First-principles data

SrBi2O6 (P-31m), Er_{Sr}, assuming phase equilibrium with the bulk decomposition products by r2SCAN with HSE06 band edges (remark: further charges may be stable) → charge-state +1 formation energy (EF at the VB maximum) -1.14 eV
K3Na2SnP3 (Cmce), V_{P}, at (0.16, 0.22, 0.6), Wyckoff 16g, synthesis conditions most conducive to this defect by r2SCAN+rVV10 with HSE06 band edges (remark: further charges may be stable) → charge-state +3 formation energy (EF at the VB maximum) 0.00 eV, charge-state +2 formation energy (EF at the VB maximum) -0.42 eV, charge-state +1 formation energy (EF at the VB maximum) -0.41 eV, charge-state 0 formation energy (EF at the VB maximum) 1.04 eV, charge-state -1 formation energy (EF at the VB maximum) 3.11 eV
KC3O4N3 (C2/m), V_{K}, assuming phase equilibrium with the bulk decomposition products by r2SCAN with HSE06 band edges (remark: further charges may be stable) → charge-state -1 formation energy (EF at the VB maximum) 2.58 eV
trigonal K2GeF6, V_{K}, at the allowed chemical potentials that minimize its formation energy by r2SCAN with HSE06 band edges (remark: further charges may be stable) → charge-state 0 formation energy (EF at the VB maximum) 0.86 eV, charge-state -1 formation energy (EF at the VB maximum) 3.40 eV
GaAlO3 (R32), Pm on Ga's site, in the growth that favours it most by r2SCAN with HSE06 band edges (remark: further charges may be stable) → charge-state +2 formation energy (EF at the VB maximum) 2.42 eV, charge-state +1 formation energy (EF at the VB maximum) 1.85 eV, charge-state 0 formation energy (EF at the VB maximum) 2.94 eV
Ga5P3Se3 (Pmm2), Mg_{Ga}, at (0, 0.34, 0.01), Wyckoff 2g, synthesis conditions most conducive to this defect by r2SCAN with HSE06 band edges (remark: further charges may be stable) → charge-state +1 formation energy (EF at the VB maximum) 0.99 eV, charge-state 0 formation energy (EF at the VB maximum) 0.83 eV, charge-state -1 formation energy (EF at the VB maximum) 1.38 eV
beta-ZnP2 (P2_1/c), As_{P}, 4e site at (0.38, 0.57, 0.72), most favorable growth conditions for the defect by r2SCAN with HSE06 band edges → charge-state 0 formation energy (EF at the VB maximum) 0.07 eV, charge-state -2 formation energy (EF at the VB maximum) 3.68 eV
Tb3Cu3Sb4 (I-43d), Tb_{i}, at the allowed chemical potentials that minimize its formation energy by r2SCAN with HSE06 band edges → charge-state +3 formation energy (EF at the VB maximum) 4.91 eV, charge-state +2 formation energy (EF at the VB maximum) 5.34 eV
ordered Mg0.25Cd0.75Te (P-43m), Co_{Mg}, at the allowed chemical potentials that minimize its formation energy by r2SCAN+rVV10 with HSE06 band edges → charge-state +2 formation energy (EF at the VB maximum) 1.19 eV, charge-state +1 formation energy (EF at the VB maximum) 0.68 eV, charge-state 0 formation energy (EF at the VB maximum) 0.49 eV, charge-state -1 formation energy (EF at the VB maximum) 2.15 eV
m-HfO2, Li_{i}, at the allowed chemical potentials that minimize its formation energy by r2SCAN with HSE06 band edges (remark: further charges may be stable) → charge-state +1 formation energy (EF at the VB maximum) -3.25 eV
2H-WS2 (P63/mmc), Tm on W's site, in the growth that favours it most by r2SCAN+rVV10 with HSE06 band edges (remark: further charges may be stable) → charge-state +1 formation energy (EF at the VB maximum) 4.28 eV, charge-state 0 formation energy (EF at the VB maximum) 3.61 eV, charge-state -1 formation energy (EF at the VB maximum) 3.73 eV
w-BN (P63mc), Al on B's site, in the growth that favours it most by r2SCAN with HSE06 band edges → charge-state 0 formation energy (EF at the VB maximum) 2.87 eV